At the PBEsol+DMFT level, BaCaO6Ru2 (Pmn21) shows a computed Eg of 0.0 eV. At the HSE06 hybrid DFT level, MgSe4Y2 (I-4) shows a computed Eg of 3.3 eV. According to rev-vdW-DF2, BrPPbSr (R3m) (+1.5% [1-100] uniaxial strain, lateral dimensions fixed) has a computed Eg of 1.4 eV. According to HSE12s, BiC2Pb3Y8 (Amm2) ((001) biaxial strain, ε∥ = +1.6%, ε⊥ = 0) has a computed Eg of 0.0 eV.